| formula | symmetry | system | functional | remark | result |
|---|---|---|---|---|---|
| Rb2NaAl6F21 | C2 | F vacancy, site 4c at 0.14 0.72 0.12 | r2SCAN with HSE06 band edges | By its imaginary polar vibration the perfect crystal would distort at 0 K, and these numbers are for the undistorted form | free-to-bound emission linewidth at 300 K (hole capture in charge state 0) 0.98 eV |
| HfZrO4 | Pc | La on Hf's site next to La on Zr's site, an ordered alloy | DFT-HSE06 | the host may rearrange around La_Hf–La_Zr(+2) | net spin magnetic moment m$_s$ at defect charge +2 2 Bohr magnetons |
| monoclinic Pd$_7$Tb$_3$P$_4$ | C2/m | (010) face, top layer Pd7Tb3P4, then Pd7Tb3P4 | DFT-r2SCAN | - | specific surface energy 1.41 J m-2 |
| λ-Fe$_2$W | - | dilute solid solution of sulfur | DFT-r2SCAN | it replaces Fe | solution energy at the solubility limit 1.61 eV; volume change -1.3 Å³ per solute atom |